Computed values

one-shot HSE06 on r2SCAN+rVV10 orbitals and geometries predicts that a free-standing (100) slab of antipolar orthorhombic (Pbca) HfO₂ with 7 cation layers (orientation given in the axes of a 10.0 × 5.2 × 5.0 Å cell, both faces clean) (remark: not checked against measurements; the k-mesh can miss a band edge) has a depth of the bulk conduction band minimum below the higher of the two surface vacuum levels of 2.53 eV and an electron affinity χ of the lower-E_vac face, referenced to the bulk conduction band minimum of 2.31 eV.

detailed balance with unit sticking on r2SCAN+rVV10//rev-vdW-DF2 predicts that SiClI3 adsorbed on Si-terminated tetragonal MoSi2(112) (remark: the same calculation in rev-vdW-DF2 missed its lab check on binding energies; an adsorbate has partly split) has a log10 k_des(200 °C) in s⁻¹ of -3.0, a log10 k_des(300 °C) in s⁻¹ of 0.3 and a log10 k_des(400 °C) in s⁻¹ of 2.6.

scalar-relativistic LDA predicts that an isolated pair of neutral O and K atoms (lowest electronic state found, head-on collision, by centre-of-mass energy) (remark: not checked against measurements) has a closest-approach distance at 1 eV of 1.410 angstrom, a closest-approach distance at 3 eV of 1.321 angstrom, a closest-approach distance at 10 eV of 1.142 angstrom, a closest-approach distance at 30 eV of 0.950 angstrom, a closest-approach distance at 100 eV of 0.743 angstrom and a closest-approach distance at 300 eV of 0.556 angstrom.

HSE06 (partly with r2SCAN force constants) + T-matrix and Boltzmann transport gives hafnium on the indium site in cubic In₂O₃ (In position of site symmetry C2, defect charge +1, defect density 1E20/cm³, 300 K, BTE-RTA, electron-phonon scattering not included) (remark: the same calculation in r2SCAN missed its lab check on dopants that give free carriers; the defect's scattering is probably a little low) a phonon frequency at 50% thermal conductivity accumulation of 1.5 THz and a phonon mean free path (MFP) at which cumulative κ reaches 50% of the total of 120 nm.

HSE06//r2SCAN+rVV10 predicts that H-adsorbed AlN(101̄0) (θ = 2.2 H/nm², initially adsorbate-free surface) (A = 0.93 nm² per surface cell) has a surface-modification-induced change in vacuum level relative to the electrostatic potential at the slab center of 0.24 eV.

DD-PBE0 predicts that amorphous indium gallium zinc oxide (In:Ga:Zn = 5:1:3 in atomic ratio) with interstitial oxygen (at a site where it rests at charge 0 as a peroxide ion, with O bonded to Zn at 2.02 Å, Zn at 2.03 Å, In at 2.40 Å, and O bonded to In at 2.13 Å, In at 2.14 Å, Fermi level at the conduction band minimum, against ½O2) (remark: a learned potential made the glass; not checked against measurements, and a related check on crystals missed; one site in one model) has a formation energy in charge state 0 of 0.88 eV.

HSE06 on r2SCAN geometries gives a Ga atom (bonded to 5 O; 2.50 Å from the defect) at interstitial H (charge +1; as a hydroxyl; nearest metals Ga at 2.5 Å, In at 2.7 Å, Zn at 2.7 Å, In at 2.9 Å and Ga at 2.9 Å) in amorphous indium gallium zinc oxide with an atomic ratio of In:Ga:Zn = 1:2:1 (remark: such values missed their lab check; a learned potential made the glass) a ⁷¹Ga quadrupolar coupling constant C_Q of -22.1 MHz.

rev-vdW-DF2 predicts that Mo₃Si (110) [Pm3̄n, no. 223] (outer planes as cut: Mo2/Mo2/Si2/Mo2 at depths of 0.0/0.9/1.7/2.6 Å) (remark: not checked against measurements) has a surface formation energy (at mid-range chemical potentials) of 3.5 J m⁻², a surface formation energy (Si-poor limit) of 3.5 J m⁻² and a surface formation energy (Si-rich limit) of 3.6 J m⁻².

r2SCAN + a Boltzmann size-effect model gives B2 ScAg ((001)-oriented single crystal, current in the (001) plane at 90° to [100], completely diffuse boundary scattering at the surfaces) (remark: not checked against measurements; its bulk resistivity comes from a calculation that missed its lab check) a ρ_film (5 nm, 295 K) of 24.4 micro-ohm cm, a ρ_film (10 nm, 295 K) of 21.8 micro-ohm cm and a ρ_film (20 nm, 295 K) of 20.4 micro-ohm cm.

r2SCAN+rVV10 predicts that a free-standing (111) film of 5 cation layers cut from polar orthorhombic (Pca21) Hf0.5Zr0.5O2 (polar axis c, Hf and Zr in alternate planes, with 2 × (O replaced by 2 F) on each face per 45 Å² cell) (remark: not checked against measurements) has an ECN of cation layer 1 from the P+ surface of 6.3, an ECN of cation layer 2 from the P+ surface of 6.6, an ECN of cation layer 3 from the P+ surface of 6.6, an ECN of cation layer 4 from the P+ surface of 6.5 and an ECN of cation layer 5 from the P+ surface of 6.0.

r2SCAN+rVV10 gives a vacuum-separated ZrO₂ (001) slab containing 6 cation layers and constructed from the monoclinic structure (space group P21/c) (2 HF(ads) per side per cell, cell area 27 Å²) (remark: not checked against measurements; sensitive to the arrangement of H; the k-mesh can miss a band edge) a VBM depth below the mean vacuum level of the two faces of 7.44 eV, a mean electron affinity of the two faces of 3.16 eV and a computed band gap (counting any surface states) of 4.3 eV.

DFT (r2SCAN) gives a zinc–oxygen defect pair (Zn(Si)–Oᵢ) in diamond cubic Si (lowest-energy configuration for each charge state) a (−1/0) acceptor level above the valence band of 0.60 eV, a pressure derivative of the (0/-1) level position above the valence-band maximum of 38 meV/GPa and a shift per unit pressure of the (0/-1) trap depth measured from the conduction band edge, EC − ET of -55 meV/GPa.

HSE06 on r2SCAN geometries gives a Ga atom (neighbours O at 1.86, 1.87, 1.87 and 1.88 Å; nearest metal Ga at 2.84 Å; 4.26 Å from the defect) at an O vacancy (charge +1; the missing O was bonded to 2 Ga and 2 Zn; nearest metals Zn at 1.9 Å, Ga at 2.0 Å, Ga at 2.5 Å, Zn at 2.6 Å and Zn at 3.1 Å) in amorphous Ga-Zn oxide (Ga:Zn = 1:1) (remark: a learned potential made the glass; this form is never the stable one in HSE06) an atomic s spin population ρs in the PAW sphere of 0.004 electrons, a p spin population ρp inside the atom's PAW sphere of 0.005 electrons and a local d spin magnetization in the PAW sphere of 0.001 electrons.

DFT (r2SCAN) predicts that an O atom (bonded to 1 In and 3 Zn at 1.98 to 2.07 Å) in low-density amorphous InGaZnO₄ (4.75 g/cm³) (defect-free quenched configuration #5) (remark: such values missed their lab check; a learned potential made the glass) has a ¹⁷O NMR quadrupolar coupling parameter C_Q of 2.96 MHz and an EFG asymmetry parameter η of 0.34.

LAK on r2SCAN+rVV10 geometries predicts that 2H-MoSe₂:V (P63/mmc, [V] = 3.2×10²⁰ cm⁻³, 2% of Mo sites) (bulk layered material, ordered neutral dopants, lattice constants fixed at pristine r2SCAN+rVV10 values, SOC neglected) (remark: the same calculation in HSE06 missed its lab check) has a hole optical mass of 0.994 m_e and an intraband plasma frequency of 0.669 eV.

ωB97M-V//ωB97X-D3(BJ) gives gaseous IrCp(CO)(PF3) (name: carbonyl(cyclopentadienyl)(trifluorophosphine)iridium) an RMS radius of the excess-electron orbital in the relaxed anion of 2.2 angstrom.

r2SCAN+rVV10 gives the band of the antisymmetric C-H stretch of CH3 bonded to Si (2 modes per cell) at the reacting site after the step SiH3CH3(g) → SiH2CH3* + H* (at two bonded surface atoms (bare Ge and bare Ge)) on otherwise H-terminated Ge(110) (A_cell = 1.4 nm²) (remark: the product may have lower forms) a mean harmonic wavenumber weighted by IR intensity of 3102 1/cm, an anharmonic wavenumber ν̃_anh (Morse approximation) of 2974 1/cm and a harmonic wavenumber ν̃ of the deuterated analogue (D instead of H) of 2295 1/cm.

HSE06 ΔSCF on r2SCAN+rVV10 geometries predicts that a C atom (bonded to 3 H and N; C-N 1.44 Å; one of 8 alike) of gaseous tris(dimethylamido)aluminium dimer ([Al(NMe2)3]2) (single molecule in vacuum) (remark: its lab check passed, but lacked some of these elements) has a C 1s binding energy (referenced to the vacuum level, calibrated to one measured line) of 290.80 eV and a carbon 1s core-electron binding energy shift (ΔCEBE) from C bonded to 4 H in gaseous CH₄ of -0.04 eV.

LAK + Boltzmann transport with a constant mean free path gives Rh₂Ga₉ [Pc, no. 7] (at the r2SCAN equilibrium geometry, lattice constants ordered b < a < c) (remark: the same calculation in r2SCAN missed its lab check) a Hall carrier density at 295 K from the absolute value of the average Hall coefficient of 3.42 ×10²² cm⁻³ and a μH/λ at 295 K (mean free path λ in nm) of 0.580 cm2/V·s.

r2SCAN with spin–orbit coupling + Boltzmann transport with a constant mean free path predicts that Hg₃NbF₆ [P3̄1m, no. 162] (r2SCAN-relaxed structure) (remark: the same calculation in r2SCAN missed its lab check; without dispersion, so weakly bound layers or chains may lie too far apart; the mean Hall coefficient's sign depends on the scattering that is assumed; may not be converged; so anisotropic that a polycrystal's value can lie far from the mean; numerically unsure, as it hardly conducts in one direction) has a weak-field ordinary Hall coefficient at 295 K with the magnetic field along the a axis of -1.87 ×10⁻¹⁰ m³/C, an ordinary Hall resistivity per unit field ρH/B at 295 K for weak B along c (negative for electron-like conduction) of -2.12 ×10⁻¹⁰ m³/C and an ordinary Hall coefficient R0 in the weak-field limit at 295 K, averaged over directions (negative for electron-like carriers) of -1.96 ×10⁻¹⁰ m³/C.

ωB97M(2)//PBE0-D3(BJ) predicts that the gas-phase reaction IrHF2 → IrF + HF (remark: not checked against measurements; the saddle lies below the separated products) has a ΔH‡ (298 K), one step of 154.5 kJ/mol.

PBE0-D3(BJ)//ωB97X-D3(BJ) predicts that the polar dissociation of an isolated BFI molecule to BI⁺ and F⁻ by electron impact (remark: not checked against measurements) has a thermodynamic threshold (T = 0 K) of 11.64 eV.

LDA on r2SCAN+rVV10 geometries predicts that a free-standing (100) film of 8 cation layers cut from α-PbO2-type (Pbcn) SnO2 (indexed on a 4.7 × 5.7 × 5.2 Å cell, bare) (remark: not checked against measurements) has a surface formation energy (mean of both faces) of 1.9 J m⁻², an E − E_bulk(rutile, P42/mnm) of 489.7 meV per cation, a bulk energy of the corresponding polymorph with respect to rutile (P42/mnm) of 36.8 meV per cation and an absolute value of the vacuum-level discontinuity across the film of 0.00 eV.

r2SCAN+rVV10 predicts that wurtzite AlN with Sc on 41.7% of the cation sites ((0001) film at +2% biaxial strain, one quasi-random Al28Sc20N48 cell, lowest unconstrained path found for polarization reversal in 48 formula units) (remark: not checked against measurements) has a ferroelectric switching barrier of 33.8 meV per formula unit.

DFT (r2SCAN) gives a free-standing 1.07 nm thick (001) film of TiSi2 [Fddd] (with a the shortest axis and c the longest, 5 atomic layers) (remark: not checked against measurements; magnetic here, unlike the bulk, perhaps spuriously) an energy per atom relative to the bulk crystal at 0 K of 0.329 eV per atom and an energy relative to bulk, normalised to the nominal surface area (T = 0 K) of 2.01 J m⁻².

PBE0-D3(BJ) on r2SCAN+rVV10 geometries gives the reaction Si-O + HF → Si-F + H-O of one molecule with one Si-O bond in a-Hf₂Si₂O₅N₂ (at one 1.64 Å bond picked for a low transition state and for a low product, with the attacked Si bonded to 3 O and 1 N, and the leaving O to 1 Si and 2 Hf at angles of 90° and 138° to the bond) (remark: a learned potential made the glass) a computed band gap Eg at Γ of the pristine host (no molecule present) of 4.96 eV and a computed band gap Eg of the simulation cell (Γ point, pre-reactive complex) of 4.98 eV.

HSE06 on r2SCAN geometries gives an H on metal at an O vacancy holding two H (charge 0) in amorphous indium gallium zinc oxide with an atomic ratio of In:Ga:Zn = 10:1:1 (remark: such values missed their lab check, which had only other elements; a learned potential made the glass) a ²H quadrupole coupling e²qQ/h (C_Q), average magnitude over 8 sites of 0.052 MHz, a minimum magnitude of the ²H quadrupolar coupling constant C_Q over 8 sites of 0.028 MHz, a largest ²H NMR quadrupolar coupling magnitude C_Q in a set of 8 sites of 0.076 MHz and a SD (1σ) of abs(C_Q) for ²H over 8 sites of 0.017 MHz.

rev-vdW-DF2//r2SCAN+rVV10 predicts that the reaction EtOH → OEt* + H* (by O-H scission; EtOH = ethanol) on a-MoO₃ with 4.1 OH/nm² (Mo native oxide model) (slab cell with a surface area of 1.46 nm²) (remark: r2SCAN+rVV10 missed its lab check on barriers; a lower path may exist; one patch of a glass that a learned potential made) has an Ea from the adsorbed state of 1.17 eV and a ΔETS (vs. separated reactants) of 0.07 eV.

detailed balance with unit sticking on optB88-vdW//rev-vdW-DF2 gives SiF3N(CH3)2 adsorbed on Si-terminated HfSi(210) (axes b < c < a) (remark: the same calculation in rev-vdW-DF2 missed its lab check on binding energies) a log10 k_des(200 °C) in s⁻¹ of 8.0, a log10 k_des(300 °C) in s⁻¹ of 9.7 and a log10 k_des(400 °C) in s⁻¹ of 10.9.

LAK on r2SCAN geometries gives the 36 Zn atoms in amorphous indium gallium zinc oxide with an atomic ratio of In:Ga:Zn = 5:1:6 (defect-free quenched configuration #3) (remark: such values missed their lab check; a learned potential made the glass) an average absolute nuclear quadrupole coupling constant C_Q of ⁶⁷Zn across all sites of 20.9 MHz, a magnitude of the ⁶⁷Zn quadrupole coupling constant C_Q averaged over the 29 atoms with 4 O nearest neighbors of 20.6 MHz and a magnitude of the ⁶⁷Zn quadrupole coupling constant C_Q averaged over the 7 atoms with 5 O nearest neighbors of 22.2 MHz.

HSE06 on r2SCAN geometries predicts that an H atom (neighbours Ga at 1.55 Å (which has 3 O); nearest O at 2.55 and 2.68 Å) at interstitial H (charge -1; as H on metal; nearest metals Ga at 1.5 Å, In at 3.0 Å, In at 3.0 Å, Ga at 3.1 Å and Ga at 3.2 Å) in a-InGaO (In:Ga = 1:2) (remark: such values missed their lab check, which had only other elements; a learned potential made the glass; usually not the lowest form at this charge) has a ²H quadrupole coupling constant C_Q of 0.083 MHz and an EFG asymmetry parameter η of 0.03.

transition-state theory on r2SCAN+rVV10 predicts that the reaction Ti-O + H2O → Ti-OH + H-O of one molecule with one Ti-O bond in amorphous SrTiO3 (at one 1.8 Å bond picked for a low transition state, with the attacked Ti bonded to 5 O, and the leaving O to 1 Ti and 3 Sr at angles of 100°, 100° and 106° to the bond) (remark: not checked against measurements; a learned potential made the glass; other bonds change too; the search is unsure in glasses with a metal; rough, as the saddle's unstable mode wasn't resolved; the attacked bond doesn't fully break; a higher saddle may lie on the way; no tunnelling or back reaction) has a decadic logarithm of the rate in s⁻¹, normalised per bond, with the dissolved molecules in equilibrium with 1 bar of gas at 400 °C of 8.8 and a decadic logarithm of the rate in s⁻¹, normalised per bond, with the dissolved molecules in equilibrium with 1 bar of gas at 900 °C of 7.1.